Simulation summary

PBEsol, quasi-harmonic to first order predicts that hafnium tin carbide MAX phase has a mode-averaged Grüneisen parameter at 300 K calculated with the PBEsol functional of 1.51, a coefficient of linear thermal expansion parallel to the a axis at 300 K calculated with PBEsol of 8.1 ppm/°C, a PBEsol thermal expansion coefficient of lattice parameter b at T = 300 K of 8.1 ppm/°C and a c-axis coefficient of thermal expansion αc at 300 K calculated with PBEsol of 5.5 ppm/°C. When Hf2SnC (P63/mmc) is measured, the linear thermal expansion coefficient is 8.1 10⁻⁶/K (211 MAX phase, polycrystal, dilatometry).